{"compound": "missing gallium atom with added H near the interface of amorphous Al2O3 on amorphous InGa3Zn2O8", "system": "2.2 Å deep in a-InGa3Zn2O8, measured from interface 1", "method": "HSE06", "remark": "one site in one model; the defect moves or rebonds away from this site; not checked against measurements", "EB, positive when bound, relative to interstitial H 5.5 Å deep in amorphous InGa3Zn2O8, EF = E_CBM of amorphous InGa3Zn2O8 [eV]": 0.71}